With GGA-PBEsol, we obtain for Be1 Cd1 Se4 Zn2 in Pmm2, No. 25 a lowest optical phonon at the zone centre (negative if imaginary) of 45.18 cm⁻¹, a mean electronic relative permittivity of 7.204, a mean lattice thermal conductivity at 300 K of 7.697 W/(m K), a mean lattice thermal conductivity at 300 K with a single isotope of each element of 7.978 W/(m K) and a long-wavelength refractive index (mean over directions) of 2.684.
With r2SCAN+rVV10, we obtain for paramontroseite VO2 in Pnma, No. 62 (+1.2% biaxial strain in the (010) plane) a density of states within about 0.4 eV of the Fermi level of 0.404 states/eV per atom, a spin polarisation near the Fermi level of 99.92 %, a largest spin moment on one atom of 0.916 μB, an energy relative to the unstrained cell of 1.697 meV/atom and a mean in-plane stress, positive in tension of 2.059 GPa.
Calculations on PtBr2ClI in C2/m with HSE06+D3(BJ) yield a hole mass (harmonic mean over directions) of 1.536 m_e.
With PET-OMat-S (machine-learned potential), we obtain for B2 Lu1 O6 Sc1 in R-3, No. 148 (+1% uniaxial strain along [0001], other dimensions held) (remark: without LO-TO splitting) a top optical phonon of 1194 cm-1.
Calculations on Mg3HgSe4 in P-43m with LDA yield an energy of formation of -0.98 eV/atom.
Calculations on Ag1 Cu2 P1 S4 in Pmn21, No. 31 (+1.6% uniaxial strain along [010]) with evGW@r2SCAN yield a calculated smallest direct gap of 2.280 eV.
With r²SCAN, we obtain for HfZr3Ta2Nb2Ge4 in C2 an energy of formation of -0.73 eV/atom.
Calculations on C1 Ti3 in R-3c, No. 167 with SevenNet-0 (machine-learned potential) yield a lowest optical phonon at the zone centre (negative if imaginary) of 111.0 cm⁻¹.
Calculations on B2CS in I-42d with GGA-PBEsol (remark: doubtful) yield a mean electronic relative permittivity of 7.915 and a long-wavelength refractive index (mean over directions) of 2.813.
Calculations on Ag1 Cu2 Rh1 in Pmm2, No. 25 with HSE yield a lowest optical phonon at the zone centre (negative if imaginary) of 73.73 cm⁻¹.
With BLYP, we obtain for C1 Ge4 Si3 in R3m, No. 160 a density of states within about 0.2 eV of the Fermi level of 0.069 states/eV per atom.
Calculations on MoSi2-type Au2Al with SOGGA yield a volume of 15.9 Å³/atom.